Calculated properties

With r²SCAN, we obtain for Ca2Ir3Si [R-3m, no. 166] a lattice parameter a of 5.503 Å, a unit-cell edge length c of 11.86 Å, a theoretical density of 10.97 g/cm^3 and a mean nearest-neighbour distance of 2.670 Å.
Calculations on Sr3Bi2S4Te2 [R-3m, no. 166] with HSE06+D3(BJ) (remark: without LO-TO splitting) yield a top zone-centre optical mode of 285 cm⁻¹.
With SevenNet-0 (machine-learned potential), we obtain for cubic double perovskite Ba2UZnO6 a volume per atom of 15.3 A^3/atom.
Calculations on CdCoO2 [P4/nmm] with SevenNet-l3i5 (machine-learned potential) (remark: not the ground state) yield a bulk elastic modulus of 147 GPa.
With SCAN, we obtain for Mg2La3Sn [Cmmm] (+2.4% uniaxial strain along [010]) a density of electronic states g(E) within roughly 0.2 eV on either side of the Fermi level of 0.907 states/eV per atom.
With PBEsol+SOC, we obtain for Ca4Co3Ir3Pb2 [R-3m, no. 166] (under biaxial strain of +3% in the (0001) plane) a density of electronic states g(E) within roughly 0.4 eV on either side of the Fermi level of 1.050 states/eV per atom, a largest atomic spin magnetic moment of 1.491 μ_B and a maximum absolute site-resolved orbital moment m_orb of 0.189 μ_B.
Calculations on C7H5BrS2 [P21] with r2SCAN+D3(BJ) yield a ΔE_f of 0.05 eV atom⁻¹.
With PBEsol+DMFT, we obtain for Fe2Pt7 [P-31m] (+1% uniaxial strain along [0001]) a calculated band-gap energy of 0.00 eV.
Calculations on C4H3IN2 [P21/c, no. 14] (fixed C4H3BrN2 cell) with HSE06+D3(BJ) yield a calculated band-gap energy of 3.60 eV.
With PET-OMat-S (machine-learned potential), we obtain for V3Cr5 [Im-3m, no. 229] a volume per atom of 12.1 A^3/atom.
Calculations on lanthanum zirconate pyrochlore (under biaxial strain of -1% in the (001) plane) with LDA yield a calculated band-gap energy of 3.93 eV.
With HSEsol, we obtain for Y3Ru2Zn4 [C2/m] (+2% biaxial strain in the (001) plane) a volume per atom of 19.2 A^3/atom.
With vdW-DF2, we obtain for Mg6SnAl [P4/mmm, no. 123] a calculated band-gap energy of 0.00 eV.
Calculations on SnZnS2 [P3m1] with B1WC (remark: doubtful) yield a calculated E_g (direct) of 0.935 eV.
Calculations on Mg3Sc2Co2 [C2/m, no. 12] (-0.8% uniaxial deformation along [001]) with r²SCAN yield a longest Mg bond length in the first coordination shell of 3.353 Å and an average transverse strain of 0.274 %.
With SCAN, we obtain for IrGe [P63/mmc, no. 194] a density of electronic states g(E) within roughly 0.2 eV on either side of the Fermi level of 0.335 states/eV per atom and an average electron speed at the Fermi level of 8.926 10⁵ m/s.
Calculations on BaCuTiH6 [F-43m, no. 216] (+1% uniaxial deformation along [111]) with PBEsol (remark: doubtful: the cells may differ in a second way, such as a distortion that only some of them made, so their differences needn't come from the stated change) yield a magnetic moment of 0.11 μ_B/atom.
Calculations on Ta2Co2Al [P4/mbm, no. 127] (under biaxial strain of +1.5% in the (001) plane) with LDA yield a volume per atom of 13.9 A^3/atom.
Calculations on Cs4MgCdSn2 [C2/m] with SOGGA yield a minimum optical phonon frequency ω_min at the Γ point (imaginary modes negative) of 35.21 cm⁻¹.
Calculations on Li2BeSnSe4 [I-4, no. 82] with PET-MAD-S 1.6 (machine-learned potential) yield a volume per atom of 23.2 A^3/atom.
Calculations on SrNiS3 [P63/mmc, no. 194] with r²SCAN yield a density of electronic states g(E) within roughly 0.2 eV on either side of the Fermi level of 0.270 states/eV per atom.
With SevenNet-l3i5 (machine-learned potential), we obtain for Ni2GaSnAl [Cm, no. 8] a volume per atom of 15.4 A^3/atom.
With MS-PBEl, we obtain for HfNb2MoC4 [C2/m, no. 12] (+1.5% uniaxial deformation along [001], cell otherwise fixed) a density of electronic states g(E) within roughly 0.2 eV on either side of the Fermi level of 0.405 states/eV per atom, a ΔE vs. the undeformed cell of 3.498 meV per atom and a uniaxial stress (tension positive) of 6.742 GPa.
With MS-PBEl, we obtain for Ba2ZnMoO6 [Fm-3m, no. 225] a volume per atom of 13.7 A^3/atom.
Calculations on RhBiSe [P213] with mBJ yield a calculated band-gap energy of 0.48 eV.
With DD-RSH-CAM, we obtain for C14H22Cl2Cu2N4O2 [P-1, no. 2] a calculated band-gap energy of 2.63 eV.
With r²SCAN, we obtain for La2Ir3CuGa4 [P-4m2, no. 115] (+2% (110) biaxial strain, out-of-plane dimension fixed) a mean nearest-neighbour distance of 2.685 Å, a smallest first-neighbour distance of lanthanum of 3.243 Å and a longest La bond length in the first coordination shell of 3.433 Å.
Calculations on MgAgZn2S4 [Ama2, no. 40] with PET-OMat-S (machine-learned potential) yield a Voigt–Reuss–Hill shear modulus of 15.30 GPa, a modulus of elasticity (Hill average) of 42.34 GPa, a Hill-averaged Poisson ratio of 0.383, a speed of sound (longitudinal, polycrystalline) of 4.652 km s⁻¹, a polycrystalline transverse sound velocity of 2.023 km s⁻¹ and a Debye temperature (elastic) of 243.8 K.
With HSE06, we obtain for strontium zirconate [Cmcm, no. 63] (at a pressure of 2.5 GPa) a calculated band-gap energy of 5.13 eV.
With r2SCAN+D3(BJ), we obtain for Nb2W2S7Se [P3m1, no. 156] a calculated band-gap energy of 0.00 eV.
With HSE06, we obtain for Na2H4GaO4Cl [P4/nmm, no. 129] a calculated E_g (direct) of 6.121 eV.
Calculations on C38H40Cl6N6O2S2 [P-1] with mBEEF yield a direction-averaged hole mass m_h (harmonic mean) of 1.041 m0.